First-principles data

the surface reaction NO(ads) → N(ads) + O(ads) on Mo(110) was studied in optB88-vdW//rev-vdW-DF2 (remark: not checked against measurements), where its reaction energy relative to isolated adsorbed species, without coadsorbate interactions equals -3.22 eV.
the reaction CH3CHC* → CH2CHC* + H* on Ru(0001) was studied in rev-vdW-DF2 (remark: not checked against measurements), where its reaction energy relative to isolated adsorbed species, without coadsorbate interactions equals -0.19 eV.
the elementary step IrF$_6$* + * → IrF$_5$* + F* on Ir(111) was studied in RPBE//rev-vdW-DF2 (remark: this method puts whole depositions too far uphill), where its reaction energy relative to isolated adsorbed species, without coadsorbate interactions equals -0.29 eV.
Within optB88-vdW//rev-vdW-DF2, the Rh(CH$_2$CHCH$_2$)(CH$_2$CHCH)* fragmentation step giving Rh(CH$_2$CHCH$_2$)* + CH$_2$CHCH* on an Rh(211) slab (remark: this method puts whole depositions too far uphill) is found to have a reaction energy relative to isolated adsorbed species, without coadsorbate interactions of -0.10 eV.
Within rev-vdW-DF2, the elementary step HN(CH$_3$)$_2$* + * → N(CH$_3$)$_2$* + H* on Cu(111) (remark: not checked against measurements) is found to have a reaction energy relative to isolated adsorbed species, without coadsorbate interactions of 0.72 eV.
The reaction [CH3O3S]* + Ru(tmm)(CO)3 → [CH3O3S]Ru(tmm)(CO)2* + CO (Ru(tmm)(CO)3 = tricarbonyl(trimethylenemethane)ruthenium) at a full inhibitor layer of methanesulfonic acid (bound by MeSO3H + OH* → CH3SO3* + H2O; 3.4 per nm²) on non-crystalline SiO$_2$ with 4.1 surface OH groups per square nanometer (1.45 nm² supercell) was studied in optB88-vdW//r2SCAN+rVV10 (remark: not checked against measurements; one patch of a glass that a learned potential made; the slab has a lower form), where its E(adsorbed products) − E(separated reactants) equals 1.09 eV and its reaction energy to the fully separated products, referenced to the separated reactants equals 1.32 eV.
The reaction HfCp2Me2 → Hf(C5H5)2Me* + Me* (HfCp2Me2 = bis(cyclopentadienyl)dimethylhafnium) on bare Pt(111) (1.07 nm² cell) was studied in rev-vdW-DF2//r2SCAN+rVV10 (remark: not checked against measurements; its electronic state is in doubt), where its E(adsorbed products) − E(separated reactants) equals -2.67 eV.